First-principles data

r2SCAN gives La3CF5 (C2/c) an avg. Bader charge (La) of 2.03 e, an avg. Bader charge (C) of -1.89 e and an avg. Bader charge (F) of -0.84 e.

r2SCAN predicts that Sr2PtAu (Amm2) has an avg. Bader charge (Sr) of 1.36 e, an avg. Bader charge (Pt) of -1.51 e and an avg. Bader charge (Au) of -1.22 e.

r2SCAN predicts that YSc3Ru2 (P4/mmm) has an avg. Bader charge (Y) of -0.17 e, an avg. Bader charge (Sc) of 1.36 e and an avg. Bader charge (Ru) of -1.95 e.

r2SCAN+rVV10 gives C12H14Cl2N2OS (P-1) an avg. Bader charge (C) of 0.24 e, an avg. Bader charge (H) of 0.11 e, an avg. Bader charge (O) of -1.22 e, an avg. Bader charge (N) of -1.32 e, an avg. Bader charge (S) of -0.01 e and an avg. Bader charge (Cl) of -0.23 e.